First-principles data

Compound	Symmetry	System	Theory	Result
Pd₂HgAg	C2/m	-	DFT (PBE)	electronic density of states at the Fermi level N(EF) 0.497 states/eV per atom; average band velocity magnitude at EF 5.766 10⁵ m/s; polycrystalline shear modulus in the Voigt-Reuss-Hill approximation 32.07 GPa; isotropic Young's modulus in the Voigt–Reuss–Hill (VRH) scheme 88.22 GPa; Voigt-Reuss-Hill Poisson ratio ν_VRH 0.375; longitudinal sound velocity vl (polycrystalline) 3.581 km/s
AgCuSe (copper silver selenide)	P4/nmm	+0.5% uniaxial strain along [110]	DFT (PBEsol)	average transverse strain -0.218 %